Computed values

compound, space group, case, theory, remark, result
Ni4AgSe8, F-43m, -, r²SCAN, "doubtful: the cells may be in different spin or electronic states, so their differences needn't come from the stated change", volume 20.2 Å3/atom
hafnium vanadium molybdenum nitride (Hf2VMoN2), Amm2, -, PET-OMat-S (machine-learned potential), -, volume 13.4 Å3/atom
Ta4VMn5, P4/mmm, -1% biaxial strain in the (001) plane, HSE06, -, volume 13.4 Å3/atom
TiFe2Al intermetallic, P4/mmm, -, PBEsol, -, formation energy from the elements -0.44 eV per atom